First-principles data

Formula & Symmetry & System & Functional & Density of states within about 0.4 eV of the Fermi energy [states/eV per atom] \\
\hline
Ti3Nb2 & I4/mmm & neutral H interstitial, 25-atom cell & DFT-r2SCAN & 1.347 \\